Computed values

the surface reaction cyclo[CH2CH2CH2CH2CH2](ads) → cyclo[CH2CH2CH2CH2CH](ads) + H(ads) on Rh(211) was studied in r2SCAN+rVV10//rev-vdW-DF2 (remark: the same calculation in rev-vdW-DF2 missed its lab check; the slab's lower magnetic state isn't used), where its reaction barrier measured from the adsorbed reactant equals 0.26 eV and its apparent activation energy relative to the gas-phase reactant equals -0.63 eV.
the reaction CH2C(CH)CH2* → CH2C(C)CH2* + H* on Mo(111) was studied in RPBE//rev-vdW-DF2, where its reaction barrier measured from the adsorbed reactant equals 0.47 eV.
Within r2SCAN+rVV10//rev-vdW-DF2, the reaction Ru(C2H5)Cp(CO)2* → Ru(C2H4)Cp(CO)2* + H* on Ru(0001) (remark: the same calculation in rev-vdW-DF2 missed its lab check) is found to have a reaction barrier measured from the adsorbed reactant of 0.72 eV and an apparent activation energy relative to the gas-phase reactant of -2.60 eV.
scission of surface-bound Al(CH3)2Cl2 into surface-bound Al(CH3)Cl2 and CH3 on the Al termination of θ-CuAl2(001) was studied in rev-vdW-DF2 (remark: this method missed its lab check), where its reaction barrier measured from the adsorbed reactant equals 0.62 eV.
Within rev-vdW-DF2, the formation of MoCl4* and NH2* from Mo(NH2)Cl4* on the Mo/N-terminated (001) facet of β-phase Mo2N (remark: this method missed its lab check) is found to have a reaction barrier measured from the adsorbed reactant of 0.84 eV.
Ti(C2H5)F3* decomposition to TiF3* + C2H5* on an Al-terminated γ-TiAl(110) slab was studied in optB88-vdW//rev-vdW-DF2 (remark: the same calculation in rev-vdW-DF2 missed its lab check), where its reaction barrier measured from the adsorbed reactant equals 1.02 eV.
Within r2SCAN+rVV10//rev-vdW-DF2, the reaction CH2CCHCHCHCHCC* → CH2CCHCH* + CHCHCC* on Si-terminated PtSi(011) (axes b < a < c) (remark: the same calculation in rev-vdW-DF2 missed its lab check; a much lower path may exist) is found to have a reaction barrier measured from the adsorbed reactant of 2.06 eV.
Within optB88-vdW//rev-vdW-DF2, the reaction cyclo[C(CH2)CCCHCH]* → CH2C(C)CHCHC* on Sc/Si-terminated ScSi(010) (axes c < a < b) (remark: the same calculation in rev-vdW-DF2 missed its lab check) is found to have a reaction barrier measured from the adsorbed reactant of 1.01 eV.